Relaxed structures from a DFT study of a Ga vacancy near the interface of Al2O3 on As-terminated In0.5Ga0.5As(001)

They can include metastable forms and reference structures, such as a clean host or a free molecule. Learned potentials proposed many of the starting structures, and made any amorphous part.

A periodic cell (Al58As56Ga23H4In24O81, charge +2, net moment 1 μB), relaxed in r2SCAN:
246
Lattice="11.849 0 0 0 11.7451 0 -0.5169 -0.4714 31.2563" pbc="T T T"
As 7.96 2.055 0.244
As 4.136 4.677 0.208
As 0.938 0.724 0.253
As 8.159 7.698 0.278
As 10.653 4.825 0.405
H 5.224 5.722 0.403
As 0.668 6.496 0.475
As 9.608 9.686 0.64
As 4.012 9.925 0.653
In 11.808 2.763 1.576
Ga 8.546 0.001 1.746
In 5.764 2.95 1.682
In 5.983 8.607 1.703
Ga 2.642 11.655 1.753
Ga 2.591 5.663 1.869
Ga 9.046 5.92 1.895
In 11.683 8.59 1.883
As 4.174 1.371 3.101
As 10.099 1.385 3.112
As 7.425 4.414 3.121
As 4.134 7.204 3.114
As 1.425 4.106 3.32
As 1.431 10.105 3.267
As 7.338 10.189 3.283
As 10.168 7.279 3.545
Ga 8.724 2.827 4.607
In 5.742 5.749 4.647
In 11.63 11.63 4.646
Ga 2.886 2.772 4.729
Ga 2.826 8.649 4.684
In 5.703 11.66 4.694
In 11.738 5.632 4.811
Ga 8.714 8.757 4.823
As 1.458 1.293 6.116
As 7.375 1.363 6.115
As 4.145 10.141 6.139
As 10.063 4.201 6.198
As 4.223 4.257 6.161
As 1.491 7.176 6.17
As 7.307 7.224 6.152
As 10.12 10.19 6.216
Ga 8.755 -0.078 7.623
Ga 2.814 5.688 7.634
Ga 8.672 5.719 7.601
In 11.713 8.645 7.632
In 5.722 8.681 7.635
Ga 2.815 11.62 7.627
In 5.755 2.746 7.672
In -0.069 2.793 7.654
As 10.064 7.168 9.049
As 7.35 10.176 9.018
As 10.156 1.331 9.112
As 4.068 1.376 9.114
As 1.586 4.191 9.135
As 7.333 4.277 9.106
As 4.166 7.16 9.078
As 1.456 10.132 9.091
In 5.772 -0.063 10.492
Ga 8.754 2.814 10.507
In -0.148 5.648 10.475
Ga 2.771 8.595 10.514
Ga 8.617 8.622 10.494
In 5.611 5.613 10.626
In 11.613 11.446 10.581
As 4.341 9.962 11.875
As 7.352 1.432 11.979
As 3.944 4.105 11.957
As 10.163 4.161 12.018
As 7.318 7.105 11.957
As 1.346 7.179 11.973
As 9.903 10.089 11.977
As 1.094 0.647 12.692
Ga 3.245 11.53 13.295
Ga 8.703 -0.008 13.444
Ga 8.706 5.65 13.37
Ga 2.679 5.651 13.389
In 11.531 8.625 13.389
In 5.769 2.913 13.467
In 5.861 8.591 13.54
In -0.215 2.763 13.725
As 1.127 10.547 14.489
As 4.251 1.289 14.846
As 3.977 7.194 14.796
As 9.953 7.12 14.859
As 7.412 10.274 14.873
As 7.266 4.478 15.015
As 1.413 4.259 15.116
As 9.961 1.4 15.178
Ga 2.907 8.957 16.154
Ga 8.762 8.776 16.276
In 5.716 -0.166 16.418
Ga 2.763 2.519 16.4
Ga 8.596 3.016 16.502
In 5.436 5.793 16.512
In 11.55 5.789 16.457
In -0.218 -0.124 16.589
As 0.757 8.116 17.266
As 6.568 7.991 17.488
As 2.07 0.526 17.699
As 4.543 3.582 17.685
H 8.467 0.437 17.801
As 7.312 1.42 17.848
As 10.623 9.505 17.84
As 4.652 9.621 17.807
As 9.996 4.55 18.243
H 1.298 7.996 18.678
Al 3.013 3.967 19.411
O 9.632 -0.255 19.74
O 1.406 4.678 19.748
O 6.872 5.922 19.812
O -0.001 1.966 19.929
Al -0.161 3.754 19.862
Al 6.905 7.864 19.899
Al 1.57 1.043 20.015
Al 8.628 5.735 19.969
O 6.932 9.645 20.17
O 4.556 0.335 20.315
Al 7.453 1.77 20.283
O 8.769 7.51 20.39
Al 10.414 1.055 20.494
O 9.144 2.341 20.523
O 2.761 2.457 20.478
Al 8.35 10.673 20.516
O 3.817 5.166 20.552
O 6.042 2.796 20.723
Al 5.671 10.848 20.71
Al 4.457 1.941 20.784
Al 5.466 5.764 20.864
O 7.166 0.172 21.018
Al 2.129 5.842 21.04
O 5.443 7.535 21.077
O 1.151 -0.118 21.243
O 2.63 7.52 21.413
O 11.149 3.864 21.592
O 8.733 4.971 21.595
O 0.38 6.399 21.602
Al 9.853 8.245 21.659
O -0.298 8.902 21.836
O 9.131 9.866 21.879
Al 9.334 3.338 22.011
Al 4.134 8.322 22.024
O 4.744 10.037 22.047
O 10.512 0.747 22.275
O 6.223 5.142 22.397
Al 1.081 7.859 22.397
Al 0.668 10.413 22.35
O 4.346 2.66 22.502
Al 6.137 3.345 22.463
O 1.977 4.777 22.515
O 7.768 2.559 22.611
Al 0.17 5.003 22.631
Al 2.708 3.256 22.889
Al 7.913 5.907 22.917
O 9.292 7.16 22.984
O 1.941 9.403 23.04
Al 9.745 10.849 23.212
Al 11.402 1.852 23.349
O 1.239 2.424 23.358
Al 4.787 10.971 23.607
O 5.882 0.751 23.727
O 10.082 3.005 23.673
O 4.098 7.714 23.728
O 11.423 10.732 23.807
O 8.476 0.021 24
Al 7.473 1.474 23.987
O 3.532 0.504 24.15
O 1.225 7.307 24.108
O 7.092 7.075 24.215
O 6.091 3.153 24.304
O 11.442 5.167 24.325
O 8.297 4.854 24.38
O 6.138 10.021 24.392
Al 4.636 1.924 24.456
O 9.068 9.44 24.534
Al 8.814 7.718 24.617
Al 2.576 8.564 24.584
O 3.23 3.301 24.669
Al 5.401 7.186 24.784
Al 9.944 4.302 24.901
O 3.766 9.954 24.876
O -0.075 1.391 25.04
Al 7.729 10.451 24.972
Al 6.674 4.613 25.115
Al 1.489 2.362 25.26
O 5.123 5.483 25.285
Al 0.811 6.08 25.331
Al -0.142 -0.314 25.399
Al 3.014 -0.317 25.697
O 7.901 1.656 25.787
Al 3.617 4.621 25.844
O 2.47 5.886 25.953
O 9.573 6.951 25.952
Al 5.331 9.841 26.01
O 1.345 10.72 25.956
O 2.447 1.282 26.31
O 4.945 1.942 26.274
O 0.965 3.667 26.272
O 5.342 8.081 26.325
O 9.855 3.446 26.442
O 2.236 8.42 26.361
O 10.303 -0.005 26.483
Al 9.541 1.645 26.574
O 7.122 10.254 26.611
Al 6.565 2.298 26.764
O 6.816 4.064 26.757
O 0.295 6.682 26.931
O 4.415 11.092 26.904
Al 10.581 7.527 27.243
O 11.148 9.22 27.285
Al 1.133 9.532 27.37
O 3.522 3.835 27.469
Al 2.147 6.946 27.495
Al 3.505 2.016 27.55
Al 1.098 3.633 28.005
Al 5.219 7.585 28.048
Al 10.618 10.796 27.996
Al 9.693 3.681 28.287
O 3.842 6.498 28.262
Al 7.689 9.998 28.275
O 9.386 1.903 28.352
O 6.903 1.992 28.432
Al 6.76 4.808 28.355
O 6.597 6.545 28.433
O 8.39 8.439 28.384
O 0.455 11.104 28.403
O 1.854 2.112 28.642
O 11.346 4.083 28.698
O 1.687 5.273 28.711
O 1.768 8.407 28.717
O 9.053 11.086 28.745
Al 4.756 11.207 28.663
O 8.467 4.878 28.767
O 10.327 6.736 28.834
O 4.703 9.112 28.8
O 4.451 1.313 28.921
Al 3.628 4.861 28.99
O 6.544 11.147 29.033
Al 8.434 6.825 29.079
Al 8.016 0.787 29.204
O 5.431 4.067 29.234
O 2.966 11.006 29.187
Al -0.09 5.721 29.325
Al 1.549 0.44 29.359
Al 3.068 9.247 29.57
Al 5.679 2.325 29.707
H 9.51 9.396 30.463

A periodic cell (Al58As56Ga23H4In24O81, charge +2, net moment 1 μB), relaxed in r2SCAN:
246
Lattice="11.849 0 0 0 11.7451 0 -0.5169 -0.4714 31.2563" pbc="T T T"
As 0.923 0.741 0.245
As 7.936 2.066 0.232
As 4.125 4.701 0.198
As 8.143 7.714 0.272
As 10.636 4.846 0.395
H 5.21 5.751 0.388
As 0.655 6.511 0.443
As 9.591 9.706 0.634
As 3.994 9.941 0.65
In 11.787 2.782 1.568
Ga 8.525 0.021 1.736
In 5.746 2.982 1.665
In 5.968 8.625 1.698
Ga 2.623 11.674 1.75
Ga 2.575 5.688 1.854
Ga 9.033 5.944 1.892
In 11.679 8.609 1.856
As 4.151 1.403 3.091
As 10.072 1.413 3.111
As 7.402 4.443 3.118
As 4.112 7.23 3.117
As 1.404 4.133 3.312
As 1.411 10.125 3.27
As 7.313 10.216 3.28
As 10.154 7.318 3.533
Ga 8.695 2.862 4.611
In 11.605 11.656 4.646
In 5.673 -0.054 4.683
Ga 2.855 2.791 4.729
In 5.725 5.781 4.652
Ga 2.812 8.676 4.7
In 11.723 5.67 4.798
Ga 8.697 8.792 4.82
As 1.429 1.316 6.122
As 7.323 1.401 6.114
As 4.191 4.287 6.159
As 10.036 4.256 6.186
As 1.462 7.207 6.182
As 7.289 7.263 6.157
As 4.139 10.176 6.155
As 10.083 10.231 6.222
Ga 8.7 -0.035 7.629
Ga 8.656 5.768 7.622
In 11.688 8.694 7.645
Ga 2.783 -0.105 7.656
In -0.104 2.844 7.651
In 5.708 2.783 7.694
Ga 2.781 5.703 7.653
In 5.721 8.721 7.669
As 10.099 1.377 9.075
As 7.307 4.311 9.102
As 4.137 7.198 9.076
As 10.054 7.22 9.07
As 1.424 10.162 9.108
As 7.338 10.223 9.07
As 4.013 1.415 9.155
As 1.556 4.195 9.154
Ga 8.728 2.85 10.517
In 11.673 5.681 10.525
Ga 2.778 8.65 10.546
In -0.131 -0.056 10.588
In 5.712 -0.05 10.579
In 5.665 5.73 10.615
Ga 8.698 8.741 10.585
As 1.513 1.47 11.934
As 7.364 1.431 11.996
As 10.094 4.231 12.029
As 1.361 7.193 11.984
As 7.317 7.236 11.997
As 4.207 10.072 11.969
As 10.091 10.21 12.026
As 4.065 4.256 12.083
Ga 2.826 -0.126 13.279
Ga 8.671 5.728 13.407
Ga 8.761 0.011 13.478
In 5.789 2.865 13.55
Ga 2.641 5.702 13.501
In -0.202 8.678 13.502
In -0.127 2.798 13.56
In 5.773 8.664 13.593
As 4.153 1.259 14.781
As 1.432 10.277 14.778
As 4.026 7.137 14.908
As 9.976 7.161 14.871
As 7.429 10.289 14.879
As 7.327 4.438 15.043
As 10.142 1.361 15.114
As 1.378 4.263 15.136
Ga 2.858 8.887 16.247
Ga 8.782 8.797 16.317
In 5.637 -0.182 16.376
Ga 2.789 2.54 16.393
Ga 8.713 2.948 16.462
In 11.522 5.792 16.491
In -0.09 -0.216 16.598
In 5.516 5.73 16.574
As 0.772 7.99 17.47
As 6.59 7.978 17.5
H 8.44 0.334 17.726
As 4.559 3.529 17.739
As 2.127 0.588 17.76
As 7.335 1.374 17.757
As 4.67 9.604 17.84
As 10.657 9.482 17.912
As 9.983 4.507 18.235
H 1.126 7.732 18.921
Al 3.003 3.952 19.434
O 9.599 -0.259 19.726
O 1.397 4.659 19.745
O 6.863 5.895 19.813
O -0.006 1.945 19.946
Al -0.169 3.733 19.854
Al 6.907 7.84 19.906
Al 8.619 5.705 19.964
Al 1.571 1.042 20.069
Al 7.456 1.743 20.197
O 6.925 9.613 20.18
O 4.514 0.339 20.299
O 8.766 7.48 20.388
Al 10.397 1.036 20.484
O 9.131 2.325 20.505
Al 8.326 10.66 20.51
O 2.741 2.486 20.627
O 3.809 5.157 20.558
Al 5.626 10.821 20.64
O 6.077 2.787 20.698
Al 4.486 1.946 20.766
Al 5.462 5.744 20.872
O 7.125 0.163 20.95
Al 2.116 5.835 21.042
O 5.441 7.512 21.082
O 1.149 -0.136 21.27
O 2.62 7.509 21.418
O 11.137 3.854 21.577
O 8.729 4.948 21.588
O 0.372 6.383 21.604
Al 9.844 8.232 21.651
O -0.309 8.884 21.847
O 9.123 9.856 21.87
Al 9.329 3.313 22
Al 4.13 8.307 22.016
O 4.723 10.027 22.017
O 10.496 0.723 22.263
O 6.229 5.122 22.398
Al 1.069 7.838 22.409
Al 0.657 10.391 22.365
O 4.398 2.637 22.498
Al 6.165 3.322 22.452
O 1.97 4.748 22.498
O 7.782 2.539 22.623
Al 0.169 4.978 22.623
Al 2.7 3.187 22.745
Al 7.917 5.889 22.909
O 9.284 7.147 22.977
O 1.924 9.38 23.053
Al 9.737 10.835 23.206
Al 11.4 1.823 23.332
O 1.233 2.393 23.307
Al 4.783 10.957 23.581
O 5.883 0.726 23.735
O 10.088 2.981 23.66
O 4.094 7.704 23.723
O 11.413 10.728 23.813
O 8.469 0.004 23.996
Al 7.469 1.46 23.991
O 3.526 0.492 24.12
O 1.222 7.275 24.116
O 7.088 7.05 24.218
O 6.107 3.134 24.304
O 11.434 5.147 24.314
Al 4.629 1.92 24.421
O 8.304 4.84 24.371
O 6.126 9.988 24.369
O 9.058 9.424 24.526
O 3.214 3.281 24.612
Al 8.808 7.703 24.611
Al 2.572 8.543 24.58
Al 5.395 7.172 24.777
Al 9.945 4.274 24.882
O 3.757 9.945 24.863
O -0.06 1.395 25.026
Al 7.712 10.432 24.951
Al 6.675 4.61 25.095
Al 1.513 2.376 25.204
O 5.116 5.466 25.263
Al 0.818 6.027 25.334
Al -0.136 -0.303 25.395
Al 3.008 -0.319 25.673
O 7.901 1.643 25.789
Al 3.607 4.596 25.796
O 2.487 5.886 25.948
O 9.567 6.947 25.95
Al 5.315 9.832 25.989
O 1.343 10.72 25.958
O 0.98 3.689 26.227
O 2.442 1.285 26.279
O 4.935 1.938 26.252
O 5.331 8.072 26.318
O 9.857 3.435 26.432
O 2.23 8.418 26.357
O 10.31 -0.001 26.48
Al 9.535 1.639 26.573
O 7.104 10.25 26.593
Al 6.556 2.301 26.738
O 6.815 4.065 26.743
O 0.299 6.654 26.938
O 4.403 11.086 26.889
Al 10.589 7.52 27.224
O 11.147 9.213 27.277
O 3.517 3.828 27.44
Al 1.131 9.531 27.363
Al 3.502 2.011 27.517
Al 2.158 6.945 27.48
Al 1.098 3.63 27.969
Al 5.218 7.585 28.041
Al 10.611 10.789 27.985
Al 9.689 3.683 28.271
Al 6.754 4.803 28.34
O 3.841 6.501 28.263
Al 7.673 10.005 28.257
O 9.377 1.906 28.352
O 6.892 1.996 28.41
O 6.593 6.54 28.426
O 8.366 8.447 28.39
O 0.445 11.096 28.405
O 1.84 2.107 28.613
Al 4.746 11.207 28.645
O 11.346 4.087 28.669
O 1.694 5.259 28.695
O 1.765 8.403 28.711
O 9.041 11.09 28.726
O 8.462 4.877 28.757
O 10.317 6.74 28.818
O 4.698 9.113 28.797
O 4.437 1.313 28.901
Al 3.622 4.855 28.961
O 6.534 11.156 29.018
Al 8.425 6.826 29.059
Al 8.006 0.793 29.184
O 5.419 4.066 29.219
O 2.958 11.006 29.181
Al 1.54 0.443 29.342
Al -0.083 5.731 29.274
Al 3.063 9.247 29.561
Al 5.667 2.322 29.68
H 9.47 9.428 30.453

A periodic cell (Al58As56Ga23H4In24O81, charge +3), relaxed in r2SCAN:
246
Lattice="11.849 0 0 0 11.7451 0 -0.5169 -0.4714 31.2563" pbc="T T T"
As 7.936 2.077 0.228
As 4.1 4.723 0.189
As 0.576 6.527 0.231
As 8.258 7.8 0.208
As 0.903 0.743 0.279
As 10.6 4.828 0.314
H 5.188 5.764 0.394
As 9.684 9.796 0.622
As 3.717 9.533 0.929
In 6.173 8.88 1.439
In 11.794 2.839 1.569
In 5.67 2.974 1.601
Ga 8.556 0.088 1.747
Ga 2.436 5.782 1.682
Ga 9.061 5.954 1.838
In 11.727 8.581 1.79
Ga 2.537 11.64 1.832
As 3.845 7.646 2.647
As 7.356 4.47 2.994
As 4.123 1.394 3.055
As 10.041 1.524 3.116
As 1.407 4.244 3.267
As 1.23 10.227 3.313
As 7.331 10.296 3.273
As 10.147 7.349 3.469
Ga 2.848 2.848 4.642
Ga 8.618 2.927 4.602
Ga 2.7 8.823 4.628
In 5.635 -0.025 4.678
In 11.528 0.061 4.7
In 5.89 5.749 4.708
In 11.689 5.722 4.777
Ga 8.729 8.843 4.759
As 1.433 1.425 6.113
As 7.228 1.472 6.122
As 9.986 4.3 6.142
As 4.118 4.406 6.082
As 1.43 7.322 6.097
As 7.297 7.375 6.143
As 4.082 10.227 6.155
As 10.054 10.295 6.207
Ga 2.729 -0.04 7.644
Ga 8.639 0.007 7.572
In -0.101 2.981 7.604
Ga 2.669 5.83 7.576
Ga 8.659 5.817 7.583
In 11.669 8.753 7.613
In 5.644 2.932 7.689
In 5.667 8.761 7.662
As 10.068 1.466 8.986
As 10.049 7.251 9.041
As 7.38 10.198 9.019
As 1.575 4.282 9.061
As 7.333 4.34 9.086
As 4.104 7.2 9.051
As 1.466 10.189 9.145
As 4.129 1.316 9.242
In 11.341 11.387 10.291
In -0.113 5.73 10.372
Ga 8.699 2.834 10.526
In 5.585 5.641 10.549
Ga 8.641 8.659 10.523
Ga 2.822 8.621 10.6
In 5.854 11.578 10.578
As 2.688 2.095 11.164
As 10.109 4.297 11.914
As 7.357 1.445 12.019
As 1.361 7.172 11.973
As 7.249 7.156 11.958
As 4.292 10.037 11.965
As 4.066 4.023 12.083
As 10 10.114 12.069
Ga 3.065 0.14 12.995
Ga 2.643 5.617 13.417
Ga 8.693 5.75 13.373
Ga 8.719 0.007 13.463
In -0.109 8.716 13.505
In 5.808 8.615 13.599
In 5.868 2.875 13.667
In 11.364 3.095 13.838
As 1.525 10.493 14.538
As 4.224 1.246 14.822
As 4.012 7.084 14.825
As 10.02 7.174 14.829
As 7.434 10.268 14.882
As 7.38 4.491 15.077
As 10.062 1.32 15.169
As 1.424 4.239 15.15
Ga 2.887 8.977 16.02
Ga 8.812 8.783 16.293
In 5.671 -0.223 16.406
Ga 2.823 2.466 16.431
In -0.003 -0.227 16.503
Ga 8.683 2.975 16.54
In 11.539 5.824 16.503
In 5.49 5.753 16.565
As 0.824 8.065 17.314
As 6.59 7.974 17.488
As 4.55 3.557 17.739
H 8.454 0.362 17.764
As 2.152 0.525 17.779
As 7.322 1.373 17.806
As 10.701 9.507 17.833
As 4.621 9.559 17.769
As 10.009 4.518 18.259
H 1.286 7.862 18.744
Al 3.004 3.946 19.454
O 9.606 -0.286 19.739
O 1.396 4.649 19.787
O 6.855 5.89 19.834
Al -0.164 3.721 19.899
Al 6.889 7.83 19.907
O -0.005 1.931 19.961
Al 8.613 5.698 19.981
Al 1.57 1.022 20.072
Al 7.456 1.731 20.247
O 6.909 9.606 20.184
O 4.531 0.306 20.321
O 8.764 7.474 20.383
Al 10.4 1.014 20.495
O 9.138 2.307 20.531
Al 8.328 10.637 20.517
O 2.751 2.457 20.59
O 3.806 5.138 20.592
O 6.059 2.763 20.725
Al 5.645 10.812 20.708
Al 4.472 1.913 20.79
Al 5.455 5.733 20.896
O 7.144 0.144 20.998
Al 2.111 5.81 21.087
O 5.427 7.501 21.105
O 1.152 -0.152 21.282
O 2.603 7.484 21.461
O 11.147 3.827 21.629
O 8.723 4.926 21.602
O 0.364 6.347 21.672
Al 9.838 8.209 21.658
O -0.312 8.859 21.85
O 9.116 9.831 21.88
Al 9.331 3.297 22.027
Al 4.113 8.285 22.051
O 4.72 10.002 22.054
O 10.5 0.697 22.278
O 6.219 5.099 22.423
Al 0.659 10.366 22.367
O 4.378 2.601 22.522
Al 6.148 3.298 22.475
Al 1.048 7.815 22.451
O 7.773 2.522 22.638
O 1.987 4.739 22.553
Al 0.182 4.941 22.696
Al 2.708 3.184 22.821
Al 7.904 5.856 22.929
O 9.258 7.124 22.977
O 1.925 9.36 23.074
Al 9.742 10.823 23.2
Al 11.406 1.805 23.341
O 1.234 2.387 23.332
Al 4.773 10.926 23.614
O 5.885 0.693 23.746
O 10.085 2.955 23.693
O 4.072 7.68 23.764
O 11.407 10.674 23.82
O 8.468 -0.027 24
Al 7.474 1.429 23.998
O 3.523 0.449 24.166
O 1.15 7.308 24.191
O 6.088 3.107 24.327
O 7.076 7.015 24.263
Al 4.631 1.875 24.449
O 8.289 4.811 24.397
O 11.436 5.12 24.392
O 6.112 9.954 24.399
O 9.05 9.394 24.546
Al 8.809 7.674 24.612
Al 2.549 8.532 24.616
O 3.216 3.232 24.657
Al 5.38 7.153 24.815
Al 9.93 4.246 24.92
O 3.756 9.91 24.909
Al 7.706 10.404 24.949
O -0.037 1.324 25.012
Al 6.644 4.591 25.111
Al 1.514 2.304 25.244
O 5.078 5.447 25.294
Al -0.131 -0.365 25.4
Al 0.719 6.1 25.434
Al 3.002 -0.372 25.721
O 7.92 1.615 25.79
Al 3.561 4.57 25.824
O 9.646 6.934 25.914
O 2.398 5.83 25.988
Al 5.314 9.806 26.026
O 1.341 10.646 25.978
O 2.446 1.217 26.33
O 4.957 1.831 26.269
O 0.98 3.558 26.309
O 5.333 8.052 26.37
O 2.223 8.349 26.399
O 10.36 -0.003 26.528
O 9.842 3.409 26.468
Al 9.545 1.619 26.598
O 7.11 10.244 26.601
Al 6.567 2.254 26.736
O 6.787 4.026 26.755
O 4.354 10.973 26.998
O 0.245 6.619 27.151
Al 10.34 7.658 27.333
O 11.165 9.231 27.342
O 3.572 3.758 27.44
Al 1.152 9.471 27.413
Al 3.537 1.942 27.538
Al 2.2 6.894 27.528
Al 1.109 3.526 28.034
Al 10.698 10.828 28.042
Al 5.213 7.546 28.084
O 8.536 8.371 28.179
Al 7.756 9.948 28.22
Al 9.694 3.649 28.318
Al 6.744 4.771 28.347
O 3.871 6.43 28.262
O 6.907 1.904 28.398
O 9.398 1.863 28.387
O 6.614 6.527 28.453
O 0.555 11.054 28.463
O 1.906 2.04 28.692
O 11.357 4.074 28.659
O 1.754 5.17 28.682
O 9.09 11.042 28.746
Al 4.771 11.104 28.744
O 8.441 4.831 28.765
O 10.238 6.7 28.838
O 1.81 8.35 28.765
O 4.464 1.228 28.928
Al -0.048 5.801 28.949
O 4.709 9.015 28.943
Al 3.629 4.781 28.959
Al 8.417 6.778 29.054
O 6.584 11.03 29.057
Al 8.032 0.737 29.202
O 5.439 4.005 29.238
Al 1.628 0.385 29.45
O 3.047 10.91 29.466
Al 5.697 2.261 29.669
Al 3.079 9.124 29.716
H 9.56 9.539 30.445

A periodic cell (Al58As56Ga23H4In24O81, charge +3), relaxed in r2SCAN:
246
Lattice="11.849 0 0 0 11.7451 0 -0.5169 -0.4714 31.2563" pbc="T T T"
As 7.963 2.072 0.22
As 4.135 4.683 0.18
As 0.614 6.525 0.229
As 8.325 7.785 0.217
As 0.963 0.695 0.311
As 10.644 4.819 0.318
H 5.215 5.736 0.373
As 9.752 9.788 0.612
As 3.766 9.489 0.947
In 6.238 8.888 1.407
In 0.006 2.82 1.548
In 5.73 2.967 1.625
Ga 8.615 0.089 1.729
Ga 2.478 5.755 1.659
In 11.777 8.574 1.808
Ga 9.118 5.937 1.861
Ga 2.596 11.603 1.882
As 3.897 7.575 2.653
As 7.414 4.474 3.03
As 4.172 1.395 3.083
As 10.112 1.521 3.088
As 1.453 4.233 3.248
As 7.402 10.287 3.247
As 1.293 10.176 3.37
As 10.21 7.336 3.494
Ga 8.733 2.931 4.601
In 5.881 5.828 4.648
Ga 2.764 8.709 4.647
In 5.719 -0.034 4.663
In 11.578 0.069 4.698
Ga 2.876 2.867 4.653
In -0.072 5.713 4.785
Ga 8.79 8.854 4.763
As 1.505 1.405 6.113
As 7.366 1.456 6.059
As 4.206 4.398 6.079
As 7.35 7.371 6.128
As 4.163 10.152 6.071
As 10.129 4.282 6.19
As 1.503 7.236 6.203
As 10.112 10.298 6.214
Ga 8.736 5.825 7.537
Ga 2.91 -0.072 7.566
Ga 8.701 0.01 7.591
In 5.707 2.788 7.596
In -0.112 8.781 7.626
In 5.747 8.795 7.649
In -0.043 2.83 7.7
Ga 2.851 5.772 7.668
As 7.381 4.302 8.978
As 10.009 7.362 9.004
As 10.077 1.437 9.065
As 3.993 1.503 9.056
As 4.125 7.282 9.129
As 1.484 10.27 9.059
As 7.338 10.314 9.063
As 1.452 4.426 9.264
In 6.088 6.094 10.284
In 5.653 0.049 10.424
In -0.079 0.063 10.506
Ga 8.769 2.938 10.532
In 11.538 5.92 10.524
Ga 8.743 8.903 10.529
Ga 2.741 8.781 10.592
As 2.818 3.616 11.24
As 7.349 1.471 11.91
As 4.21 10.206 11.941
As 1.424 1.687 12.027
As 10.104 4.318 12.038
As 1.283 7.343 11.979
As 7.4 7.402 12.047
As 10.142 10.352 12.001
Ga 2.822 0.005 13.23
Ga 2.386 5.48 13.201
Ga 8.72 0.047 13.45
Ga 8.701 5.786 13.403
In 11.605 8.791 13.524
In 5.667 8.703 13.583
In 11.588 2.859 13.699
In 6.101 2.695 13.813
As 3.912 6.987 14.657
As 1.431 10.39 14.721
As 4.094 1.4 14.772
As 7.363 10.333 14.846
As 9.957 7.232 14.882
As 7.373 4.545 15.112
As 10.044 1.369 15.167
As 1.303 4.328 15.18
Ga 2.833 8.827 16.033
Ga 8.728 8.854 16.303
In 5.572 -0.144 16.354
Ga 2.721 2.639 16.44
In 5.394 5.796 16.499
In 11.468 5.859 16.535
In -0.091 -0.182 16.591
Ga 8.696 2.977 16.556
As 0.76 8.055 17.405
As 6.529 7.992 17.465
H 8.368 0.343 17.72
As 2.118 0.634 17.746
As 4.533 3.603 17.728
As 4.577 9.575 17.704
As 7.268 1.388 17.79
As 10.633 9.523 17.886
As 9.973 4.521 18.275
H 1.187 7.852 18.844
Al 2.991 3.953 19.458
O 9.571 -0.256 19.725
O 1.381 4.653 19.79
O 6.827 5.901 19.822
Al -0.181 3.731 19.899
Al 6.86 7.837 19.892
O -0.023 1.942 19.969
Al 8.582 5.702 19.981
Al 1.558 1.041 20.066
Al 7.44 1.731 20.234
O 6.886 9.617 20.167
O 4.515 0.308 20.312
O 8.736 7.479 20.378
Al 10.379 1.028 20.494
O 9.117 2.317 20.529
Al 8.31 10.643 20.505
O 2.742 2.468 20.611
O 3.79 5.141 20.601
O 6.046 2.764 20.723
Al 5.633 10.822 20.715
Al 4.463 1.911 20.799
Al 5.437 5.741 20.896
O 7.129 0.149 21
Al 2.097 5.812 21.093
O 5.407 7.51 21.099
O 1.15 -0.154 21.261
O 2.59 7.486 21.466
O 11.127 3.839 21.626
O 8.7 4.932 21.6
Al 9.826 8.213 21.645
O 0.352 6.352 21.678
O -0.321 8.865 21.848
O 9.108 9.838 21.864
Al 9.316 3.306 22.025
Al 4.098 8.29 22.054
O 4.712 10.007 22.058
O 10.491 0.699 22.272
O 6.205 5.106 22.421
Al 0.659 10.371 22.357
O 4.374 2.597 22.527
Al 6.14 3.303 22.474
Al 1.036 7.82 22.456
O 7.764 2.529 22.64
O 1.97 4.734 22.556
Al 0.168 4.944 22.698
Al 2.695 3.175 22.807
Al 7.892 5.865 22.929
O 9.255 7.127 22.968
O 1.92 9.364 23.074
Al 9.739 10.822 23.191
Al 11.395 1.802 23.345
O 1.227 2.372 23.331
Al 4.772 10.926 23.62
O 5.881 0.693 23.744
O 10.077 2.957 23.69
O 4.067 7.679 23.764
O 11.408 10.685 23.81
O 8.466 -0.027 23.993
Al 7.471 1.429 23.994
O 3.521 0.445 24.167
O 1.144 7.313 24.196
O 6.082 3.106 24.327
O 7.076 7.025 24.255
Al 4.626 1.874 24.447
O 8.284 4.817 24.397
O 11.431 5.12 24.395
O 6.113 9.956 24.402
O 9.055 9.398 24.534
Al 8.814 7.678 24.605
Al 2.546 8.532 24.619
O 3.209 3.227 24.653
Al 5.379 7.151 24.812
Al 9.924 4.248 24.919
O 3.757 9.906 24.911
Al 7.71 10.405 24.947
O -0.052 1.328 25.02
Al 6.643 4.584 25.114
Al 1.512 2.3 25.243
O 5.079 5.445 25.294
Al -0.13 -0.368 25.396
Al 0.72 6.097 25.435
Al 3.003 -0.377 25.723
O 7.924 1.611 25.786
Al 3.56 4.563 25.82
O 9.652 6.94 25.91
O 2.401 5.826 25.984
Al 5.318 9.801 26.028
O 1.34 10.641 25.977
O 2.445 1.211 26.331
O 4.959 1.824 26.267
O 0.983 3.553 26.312
O 5.339 8.046 26.369
O 2.229 8.346 26.403
O 10.36 -0.016 26.527
O 9.844 3.407 26.465
Al 9.554 1.613 26.588
O 7.119 10.236 26.601
Al 6.57 2.246 26.735
O 6.793 4.019 26.755
O 4.357 10.967 27
O 0.252 6.613 27.152
Al 10.347 7.652 27.334
O 11.174 9.223 27.349
O 3.574 3.749 27.437
Al 1.159 9.466 27.419
Al 3.541 1.932 27.538
Al 2.208 6.886 27.529
Al 1.119 3.517 28.036
Al 10.707 10.822 28.044
Al 5.225 7.535 28.082
O 8.545 8.363 28.181
Al 7.766 9.939 28.221
Al 9.705 3.64 28.313
Al 6.757 4.763 28.346
O 3.882 6.419 28.259
O 6.915 1.892 28.395
O 9.409 1.855 28.379
O 6.626 6.519 28.458
O 0.564 11.049 28.468
O 1.913 2.027 28.698
O 11.366 4.065 28.659
O 1.764 5.162 28.682
O 9.099 11.033 28.75
Al 4.782 11.095 28.745
O 8.453 4.821 28.767
O 10.249 6.69 28.837
O 1.823 8.342 28.77
O 4.472 1.219 28.928
O 4.724 9.002 28.945
Al 3.641 4.769 28.955
Al -0.037 5.793 28.95
Al 8.431 6.769 29.058
O 6.593 11.021 29.058
Al 8.044 0.73 29.197
O 5.451 3.994 29.229
Al 1.646 0.369 29.46
O 3.064 10.893 29.474
Al 5.706 2.251 29.669
Al 3.097 9.108 29.721
H 9.656 9.493 30.437
